Task: estimate the HSEsol result for Sn8PbGe (space group P4/m) (remark: doubtful: the cell and its end members may not have kept one structure).
Answer: E$_{mix}$ (ref. Sn$_{4}$Pb and Sn$_{4}$Ge, both I4/m) 8.028 meV atom⁻¹